Calculated properties

compound  space group  case  functional  remark  result
beta-silicon nitride  -  O<sub>i</sub>–Ge<sub>Si</sub> center  r2SCAN meta-GGA  -  metastable (-1/0) charge transition level above the VBM 1.73 eV
(001) double perovskite La<sub>2</sub>CoIrO<sub>6</sub> surface  -  La<sub>2</sub>O<sub>2</sub>-terminated, with 2 O beneath and, on the other side, terminated by 2 O, with CoIr beneath  r2SCAN meta-GGA  -  averaged surface energy E<sub>surf</sub> 1.47 J m-2; mean direction-averaged surface stress (tensile positive) 1.7 N/m
zincite (zinc oxide)  -  V<sub>Zn</sub>–V<sub>O</sub> center  r2SCAN meta-GGA  -  lowest obtained energy ΔE<sub>min</sub> at 3.23 Å defect spacing and charge 0, measured from the closest-pair configuration 1.07 eV; lowest obtained energy ΔE<sub>min</sub> at 3.79 Å defect spacing and charge 0, measured from the closest-pair configuration 1.18 eV; lowest obtained energy ΔE<sub>min</sub> at 4.57 Å defect spacing and charge 0, measured from the closest-pair configuration 1.07 eV
molybdenum disulphide  P6<sub>3</sub>/mmc, hexagonal  Cr<sub>i</sub> diffusion, bulk 2H, singly positive, unpaired electrons: 5  r2SCAN meta-GGA  -  ΔE<sub>m</sub> for migration in the (0 0 1) plane 0.71 eV
(110) Ba<sub>2</sub>FeNi<sub>2</sub>N<sub>2</sub> surface  Cmce, orthorhombic  BaNi-terminated, with N beneath  r2SCAN meta-GGA  -  work function 2.62 eV
rock-salt magnesium oxide  -  F<sub>O</sub>–F<sub>O</sub> center  r2SCAN meta-GGA  -  lowest obtained energy ΔE<sub>min</sub> at 4.21 Å defect spacing and charge +2, measured from the closest-pair configuration -0.04 eV
orthorhombic magnesium silicon nitride  Pna2<sub>1</sub>, orthorhombic  neutral V<sub>Mg</sub> center, μ_Mg at the Mg-rich limit  r2SCAN meta-GGA  -  formation energy E<sub>f</sub> 6.70 eV
molysite (FeCl3)  R-3  (10-17) surface, ending in Cl over Cl and Fe  r2SCAN+U+rVV10  -  γ<sub>surf</sub> 0.20 J m-2
TlLuTe<sub>2</sub>  R-3m, rhombohedral  self-trapped hole polaron  r2SCAN+rVV10  no self-trapped carrier was found  self-trapping energy 0.00 eV
zinc-blende aluminum arsenide  F-43m, cubic  V<sub>Al</sub>–C<sub>As</sub> center  HSE06 hybrid DFT  C_As–v_Al can rearrange into a lower defect; v_Al can rearrange into a lower defect  complex binding energy (> 0 is attractive) for C<sub>As</sub><sup>-1</sup> + V<sub>Al</sub><sup>0</sup> → (C<sub>As</sub>–V<sub>Al</sub>)<sup>-1</sup> -0.27 eV; complex binding energy (> 0 is attractive) for C<sub>As</sub><sup>-1</sup> + V<sub>Al</sub><sup>-1</sup> → (C<sub>As</sub>–V<sub>Al</sub>)<sup>-2</sup> -0.50 eV; complex binding energy (> 0 is attractive) for C<sub>As</sub><sup>-1</sup> + V<sub>Al</sub><sup>-2</sup> → (C<sub>As</sub>–V<sub>Al</sub>)<sup>-3</sup> -0.76 eV
Zn<sub>2</sub>BeO<sub>3</sub>  Imm2, orthorhombic  N<sub>O</sub> center, Wyckoff position 4d (0, 0.15, 0.21), growth conditions most favorable for the defect  r2SCAN with HSE06 band edges  -  defect formation energy E^f for a mid-gap Fermi level 2.55 eV
(11-20) YMgPd surface  P-62m, hexagonal  terminated by half a plane of Mg, with 2 Mg beneath  r2SCAN meta-GGA  -  work function 3.28 eV